First-principles data

When orthorhombic ordered HgTe0.5S0.5 in Ima2 is calculated with GGA-PBE, the D(E) averaged from about 0.2 eV below to about 0.2 eV above E_F is 0.387 states/eV per atom.
When rhombohedral ScIn2GaO6 in R3 (uniaxial strain ∥ [1-100]: -2%) is calculated with SevenNet-l3i5+D3(BJ) (machine-learned potential), the energy relative to the unstrained structure is 2.909 meV per atom and the uniaxial stress (tension positive) is -3.896 GPa.
We ran GGA-PBEsol on monoclinic MnCoSb4 in P2/m (+2% strain along [100], no Poisson relaxation) and found that its average nearest-neighbour interatomic distance is 2.552 Å, its distance from manganese to the closest atom in its first coordination shell is 2.605 Å and its maximum first-shell bond length around manganese is 2.628 Å.
We ran GGA-PBE on 4H-SiC (-0.8% biaxial strain parallel to (0001)) and found that its CBM effective mass is 0.35 m0. When unstrained SiC (4H, P63mc) is measured, the electron mass is 0.4 m_e (per valley with 3 valleys, used for Richardson constant on (0001)).
When a 2D sheet of CdBrI (strained +1.6% along both in-plane axes) is calculated with GGA-PBEsol (remark: without LO-TO splitting), the ω_max(Γ) is 157 cm-1.
We ran GFN1-xTB (tight binding) on orthorhombic NbW3Se8 in Pmm2 and found that its bulk modulus B_0 is 54 GPa.
We ran PBE+rVV10L on monoclinic LiV2O4 in P21/m (uniaxial strain ∥ [001]: -4.5%) and found that its net magnetic moment μ is 0.43 μ_B/atom.
We ran MACE-MPA-0+D3(BJ) (machine-learned potential) on InScAl2S6 in Cm and found that its softest optical mode frequency at q = 0 (negative if unstable) is 45.92 cm-1.
We ran PBE+U on trigonal Tl2Cr4O9 in P-3c1 and found that its cell parameter a is 5.341 Å and its lattice parameter c is 14.29 Å.
We ran GGA-PBE on orthorhombic ordered Mo5Ge1.5Si1.5 in Fmm2 (uniaxial strain ∥ [100]: -1.6%) and found that its average volume per atom is 14.7 Å3/atom.
When orthorhombic ordered Sn0.5Ge0.5 in Pmma (at a pressure of 6 GPa) is calculated with PBEsol+D3(BJ), the calculated energy gap is 0.00 eV.
When rhombohedral MnS in R-3m (-1.6% biaxial strain parallel to (0001)) is calculated with GGA-PBEsol, the maximum site-projected spin moment is 4.005 μB, the energy relative to the unstrained structure is 3.848 meV per atom and the average of the two in-plane principal stresses (tension taken as positive) is -2.287 GPa. In experiments on unstrained MnS (α, Fm-3m), the ordered moment is 5 μB (for Mn, 4.2 K).